Simulation summary

rev-vdW-DF2 predicts that S out-diffusion at the stepped Ru(10-15) surface (θ_S = 1.0 nm⁻², IS: lowest subsurface minimum at depth ≤ 2.15 Å, FS: lowest on-surface minimum) (remark: not checked against measurements; a host atom moved far off its site; metastable, as a structure with a displaced host atom lies lower; the saddle leads to a state with a displaced host atom) has an energy barrier for the entire pathway, neglecting zero-point vibrational energy of 0.73 eV, a shift in activation energy due to zero-point vibrations of -0.02 eV and a pre-exponential factor at 300 °C of 5.7e+12 s⁻¹.
rev-vdW-DF2 gives the band of the symmetric C-H stretch of CH3 bonded to Si (3 modes per cell) at the reacting site after the step SiMe3(NMe2) → SiMe3* + NMe2* on clean Al(111) (computational cell 1.1 nm² in area) (remark: the product may have lower forms) an average length of the bonds undergoing the stretching vibration of 1.105 angstrom.